First-principles data

Ca₂InOsO₆(0 1 0) surface (P2₁/c) (top layer O, then O, from the bulk band edges) was studied in DFT-r2SCAN, where its valence band maximum below the vacuum level equals 5.3 eV.

Within DFT-HSE06, ordered Sr₀.₇₅Ca₀.₂₅SnO₃(0 1 0) surface (Pm) (top layer O, then O and 2 Sn, from the bulk band edges) is found to have a valence band maximum below the vacuum level of 7.0 eV.

Within DFT-HSE06, Mg₂TiO₄(0 0 1) surface (P4₁22) (top layer a half layer of Mg, then O, from the bulk band edges) is found to have a valence band maximum below the vacuum level of 7.2 eV.

cubic antiperovskite Mg₃SbN(1 0 0) surface (top layer a half layer of MgSb, then Mg₂N, from the bulk band edges) was studied in DFT-r2SCAN, where its valence band maximum below the vacuum level equals 4.7 eV.